Relaxed structures from a DFT study of the perfect screw dislocation in GaP (F-43m)

They can include metastable forms and reference structures, such as a clean host or a free molecule. Learned potentials proposed many of the starting structures, and made any amorphous part.

A clean dipole's atoms and cell (144 Ga and 144 P atoms), relaxed in r2SCAN:
288
Lattice="20.5824 -18.9082 1.9274 19.7227 18.9082 -1.9277 0 0 7.7104" pbc="T T T"
P 11.878 8.994 -0.874
Ga 14.14 9.65 -0.677
Ga 27.545 9.957 -0.676
Ga 25.293 6.79 -0.612
P 25.302 9.153 -0.555
P 14.184 11.968 -0.61
P 23.074 5.946 -0.533
Ga 18.582 6.645 -0.543
P 18.573 9.011 -0.512
Ga 20.793 9.836 -0.469
Ga 16.346 12.9 -0.38
P 20.756 12.197 -0.331
Ga 22.967 13.035 -0.331
P 16.362 15.265 -0.12
P 22.776 15.381 -0.033
Ga 18.505 16.126 -0.006
P 1.869 -0.382 0.29
Ga 37.695 0.338 0.393
Ga 4.08 0.445 0.37
P 35.479 -0.499 0.52
P 4.045 2.808 0.489
P 8.517 -0.219 0.569
Ga 6.255 3.643 0.601
P 6.253 5.996 0.621
P 10.592 -3.559 0.677
Ga 10.749 0.442 0.829
Ga 33.148 3.481 0.757
P 33.156 5.848 0.812
Ga 8.492 6.745 0.783
Ga 10.146 -5.887 0.92
P 10.767 2.796 0.874
Ga 30.199 -5.883 1.002
P 30.9 2.789 1.049
Ga 10.737 9.794 1.01
Ga 8.502 -2.508 1.079
Ga 30.86 0.437 1.114
P 13.009 5.856 1.107
Ga 28.647 6.743 1.135
P 30.319 -3.519 1.211
Ga 13.007 3.493 1.159
P 28.645 9.106 1.202
Ga 26.412 3.642 1.293
P 26.408 5.995 1.288
Ga 15.244 6.608 1.286
P 15.241 8.966 1.303
P 7.862 -6.567 1.402
P 15.285 -0.541 1.43
P 28.625 -0.27 1.389
P 17.494 2.679 1.387
P 24.205 2.804 1.431
Ga 19.72 3.512 1.444
P 19.713 5.876 1.391
Ga 21.937 6.704 1.398
P 21.927 9.066 1.442
Ga 17.459 9.778 1.424
Ga 24.147 9.898 1.4
Ga 17.517 0.312 1.537
P 24.116 12.253 1.547
P 22.033 -0.382 1.627
Ga 24.245 0.439 1.57
P 17.437 12.14 1.557
Ga 19.643 12.974 1.633
P 19.975 -3.581 1.931
P 26.446 -3.52 1.872
Ga 22.166 -2.736 1.876
P 19.545 15.328 1.919
Ga 5.243 -2.726 1.975
Ga 21.736 16.173 1.972
Ga 15.504 -2.836 2.136
Ga 20.072 -5.935 2.216
Ga 28.48 -2.488 2.213
Ga 0.751 0.4 2.25
P 17.866 -6.769 2.292
P 24.546 -6.654 2.303
P 38.851 -0.444 2.266
P 5.217 -0.345 2.27
Ga 20.16 -15.388 2.406
Ga 22.371 -12.202 2.45
P 22.359 -9.841 2.407
Ga 17.888 -9.132 2.424
Ga 26.767 -5.827 2.353
P 17.938 -16.211 2.467
P 20.148 -13.026 2.458
P 15.669 -9.946 2.545
Ga 24.578 -9.009 2.452
Ga 34.254 0.288 2.541
Ga 7.395 0.59 2.458
Ga 36.509 3.466 2.493
Ga 15.67 -12.306 2.561
P 29.074 -9.802 2.646
P 33.67 -3.797 2.582
P 34.273 2.667 2.635
P 7.372 2.917 2.559
Ga 13.418 -6.102 2.653
Ga 11.48 -2.791 2.733
P 9.63 5.957 2.75
Ga 11.167 -9.114 2.839
P 11.171 -6.764 2.834
P 11.838 -0.428 2.803
Ga 9.627 3.598 2.76
Ga 32.026 6.641 2.783
P 31.324 -6.765 2.942
Ga 31.634 -2.79 3.043
P 31.991 -0.426 2.973
Ga 29.777 3.592 3.016
P 29.779 5.948 3.027
Ga 11.878 6.66 2.995
P 11.866 9.024 2.982
Ga 33.571 -6.102 3.123
P 14.122 2.661 3.142
P 13.518 -3.797 3.194
Ga 14.101 0.284 3.235
P 27.523 2.914 3.218
P 16.372 5.808 3.22
Ga 25.292 6.773 3.243
Ga 14.086 9.806 3.181
Ga 27.523 9.94 3.178
Ga 27.546 0.588 3.318
Ga 16.363 3.446 3.284
P 23.07 5.948 3.32
Ga 18.592 6.639 3.314
P 18.589 9.004 3.345
P 25.288 9.137 3.299
P 14.057 12.201 3.251
Ga 6.614 -5.828 3.424
P 20.863 2.76 3.387
Ga 23.083 3.585 3.356
Ga 20.808 9.833 3.389
P 18.696 -0.441 3.51
P 25.368 -0.346 3.506
Ga 20.903 0.4 3.527
P 20.782 12.195 3.527
Ga 16.289 12.935 3.475
Ga 22.992 13.041 3.532
Ga 35.657 -2.836 3.64
Ga 8.327 -2.488 3.563
P 16.107 15.289 3.706
Ga 25.395 -2.726 3.801
Ga 18.337 16.122 3.828
P 6.294 -3.521 3.904
P 23.205 -3.527 3.882
Ga 18.934 -2.78 3.854
P 22.868 15.389 3.864
P 16.791 -3.642 3.968
P 1.881 -0.381 4.15
P 21.186 -6.712 4.179
Ga 16.776 -6.007 4.228
Ga 23.396 -5.872 4.18
Ga 37.67 0.313 4.234
Ga 4.093 0.439 4.206
P 21.296 -16.149 4.317
Ga 23.515 -15.322 4.348
Ga 21.223 -9.073 4.317
P 35.438 -0.541 4.345
P 4.054 2.804 4.346
P 23.506 -12.958 4.384
Ga 19.012 -12.262 4.391
P 19.002 -9.896 4.361
P 25.735 -9.762 4.404
P 28.014 -6.568 4.374
P 8.472 -0.27 4.387
P 16.784 -13.07 4.484
Ga 25.729 -12.13 4.462
Ga 14.572 -9.257 4.525
Ga 27.975 -8.952 4.525
P 14.615 -6.94 4.458
Ga 6.261 3.644 4.483
P 6.259 5.998 4.49
P 10.166 -3.519 4.566
Ga 33.159 3.492 4.621
Ga 8.498 6.749 4.641
P 12.31 -9.913 4.723
Ga 28.654 -2.508 4.697
Ga 10.708 0.437 4.661
P 10.748 2.789 4.726
P 33.161 5.854 4.676
Ga 10.046 -5.883 4.774
Ga 30.299 -5.888 4.856
Ga 30.901 0.442 4.948
P 30.919 2.795 4.903
Ga 10.744 9.814 4.884
Ga 12.995 3.481 5.015
P 13.004 5.847 4.958
Ga 28.649 6.751 4.993
P 30.745 -3.559 5.098
Ga 15.241 6.604 5.107
P 15.241 8.962 5.095
P 28.65 9.117 5.051
P 28.669 -0.219 5.207
P 17.509 2.699 5.245
Ga 26.409 3.645 5.175
P 26.409 5.999 5.154
P 7.806 -6.593 5.259
P 15.327 -0.499 5.258
P 24.199 2.809 5.287
Ga 19.732 3.522 5.3
P 19.722 5.885 5.252
Ga 21.945 6.712 5.258
P 21.938 9.076 5.305
Ga 17.455 9.779 5.263
Ga 24.16 9.914 5.26
Ga 17.543 0.339 5.388
Ga 24.233 0.445 5.406
P 17.434 12.142 5.376
P 24.143 12.276 5.415
P 13.501 -3.778 5.451
P 22.022 -0.381 5.485
Ga 19.641 12.974 5.468
P 26.691 -3.451 5.709
P 19.508 15.33 5.703
Ga 15.605 -2.809 5.795
Ga 22.12 -2.734 5.789
Ga 21.69 16.174 5.77
P 19.938 -3.578 5.855
Ga 5.342 -2.68 5.914
P 24.572 -6.633 6.143
Ga 20.072 -5.934 6.091
P 38.826 -0.441 6.117
P 5.196 -0.329 6.139
Ga 0.741 0.392 6.099
P 17.865 -6.765 6.183
Ga 26.798 -5.786 6.187
P 17.925 -16.228 6.309
Ga 20.151 -15.395 6.257
P 20.146 -13.029 6.307
Ga 22.37 -12.199 6.302
P 22.366 -9.834 6.255
Ga 17.887 -9.127 6.297
Ga 24.589 -8.996 6.296
Ga 13.432 -6.046 6.293
Ga 7.395 0.481 6.316
Ga 36.517 3.44 6.348
Ga 11.497 -2.731 6.352
Ga 34.269 0.259 6.406
P 7.384 2.841 6.417
Ga 15.674 -12.299 6.454
P 15.672 -9.942 6.465
P 29.081 -9.792 6.509
P 34.279 2.646 6.49
P 11.192 -6.735 6.635
P 11.844 -0.403 6.636
Ga 9.62 3.58 6.621
P 9.623 5.939 6.606
Ga 32.027 6.658 6.637
Ga 11.173 -9.095 6.675
Ga 11.87 6.639 6.848
P 31.344 -6.735 6.851
P 31.996 -0.405 6.851
Ga 29.775 3.585 6.865
P 29.78 5.947 6.88
P 14.125 2.652 6.996
Ga 31.649 -2.732 7.135
Ga 14.117 0.263 7.08
P 27.539 2.844 7.07
Ga 16.358 3.461 7.137
P 16.355 5.835 7.076
Ga 33.585 -6.046 7.194
Ga 27.548 0.483 7.171
P 20.857 2.754 7.245
Ga 23.079 3.579 7.215
Ga 6.646 -5.786 7.299
P 25.349 -0.328 7.348
P 18.676 -0.445 7.369
Ga 20.895 0.392 7.388
Ga 25.495 -2.679 7.573
P 23.298 -3.52 7.695
Ga 18.768 -2.789 7.731
Ga 35.758 -2.809 7.692
P 6.539 -3.451 7.777
P 16.537 -3.62 7.853
P 21.212 -6.713 8.032
Ga 23.422 -5.869 8.027
P 33.653 -3.779 8.035
Ga 16.718 -5.974 8.084
P 21.284 -16.154 8.169
Ga 23.506 -15.331 8.198
P 23.497 -12.965 8.237
Ga 19.022 -12.27 8.245
P 19.019 -9.905 8.214
Ga 21.238 -9.075 8.171
P 27.959 -6.592 8.228
P 16.802 -13.104 8.338
Ga 25.716 -12.124 8.315
P 25.715 -9.764 8.259
P 14.486 -6.708 8.308
Ga 14.514 -9.103 8.379
Ga 27.953 -8.967 8.38
P 12.294 -9.886 8.578
